Calculated properties

Within DFT (PBEsol), a slab model of the (11-20) surface of SrGeF (thickness ≈ 8 Å, indices referred to the ordered cell) is found to have an ionisation energy of 3.30 eV.

Within DFT (r2SCAN), an As-for-Ge substitution (next to 2 Ge, 3 Si, 3 Ti and 2 Zr) in ordered Zr0.25Ti0.75Ge0.75Si1.25 (No. 3) (1 of 9 replaced) is found to have a length of lattice vector a of 4.938 angstrom, a unit-cell edge length b of 8.531 angstrom, a c of 5.011 angstrom, an average of the 10 shortest interatomic distances from the doping site of 2.786 angstrom and an atomic volume change ΔΩ/Ω0 of -0.060 %.

the Ta3MoN4(110) surface (No. 10) (d_slab = 7.5 Å) was studied in DFT (PBEsol), where its work function equals 4.46 eV.

The (110) surface of TiNb (P4/mmm) (7.2 Å film) was studied in HSE12, where its calculated VBM–CBM gap equals 0.00 eV.

Within DFT (PBEsol), neutral N at an interstitial site in Mg2Sc6C (No. 225) (36-atom supercell, elemental reference states) is found to have an E_f of -4.30 eV.

The (010) surface of CoTiRhSe4 (Cm) (7.0 Å film) was studied in hybrid DFT (HSE06), where its calculated VBM–CBM gap equals 0.87 eV.

A sheet of Zr3TaSe8 (R-3m) (2 layers) was studied in r2SCAN+D3(BJ), where its calculated VBM–CBM gap equals 0.00 eV.

Within OFR2, NbSn2S4Se2 (No. 12) is found to have a density of electronic states g(E) within roughly 0.4 eV on either side of the Fermi level of 0.308 states/eV per atom.

the V6Mo(100) surface (No. 12) (d_slab = 17.8 Å) was studied in DFT (PBEsol), where its surface energy σ equals 3.11 J m-2.

Within hybrid DFT (HSE06), a slab model of the (110) surface of CuGaTe2 (approx. thickness 8 Å, S instead of the outermost Te) is found to have an E_vac − E_CBM of 3.75 eV.

Within vdW-DF-cx, Sc4BiTe2S (No. 47) (remark: doubtful: it includes the strain energy of another functional's geometry) is found to have a ΔH_mix relative to Sc4BiS3 (Pmmm) and Sc4BiTe3 (Pmmm) of 27.28 meV atom⁻¹.

ordered Cd0.75Zn0.25Te (No. 8) was studied in DFT (r2SCAN) (remark: doubtful: it includes the strain energy of another functional's geometry), where its E_f equals -0.55 eV atom⁻¹.

Mg6MnGa2 (No. 189) was studied in SevenNet-0 (machine-learned potential) (remark: not the ground state), where its elastic modulus C44 equals 11.27 GPa, its Poisson's ratio νH in the Hill approximation equals 0.346, its speed of sound (longitudinal, polycrystalline) equals 4.298 km s⁻¹, its S-wave velocity of the polycrystalline material equals 2.087 km s⁻¹ and its θD^el equals 259.1 K.

Within DFT (LDA), I substituting for S (next to 3 Nb) in NbMoS2Se2 (Imm2) (25% I) is found to have a density of electronic states g(E) within roughly 0.4 eV on either side of the Fermi level of 0.297 states/eV per atom.

The (001) surface of Nb (Cccm) (21.6 Å film) was studied in HSE12s+SOC (remark: doubtful: it includes the strain energy of another functional's geometry), where its surface energy σ equals 2.25 J m-2. Measurements on Nb (Im-3m) find a mean surface energy of 2.1 J/m² (high temperature, near melting point).

Hf4ZrSc3Al12 (No. 1) was studied in DFT (PBEsol), where its atomic volume equals 18.2 Å^3/atom.